Compound  Symmetry  Functional  Crystal density [g cm⁻³]  Energy relative to the most stable decomposition products [meV atom⁻¹]  Cohesive energy (E$_{coh}$) [eV/atom]
Ga$_{2}$WN$_{4}$  No. 31  r2SCAN meta-GGA  6.60  194  5.07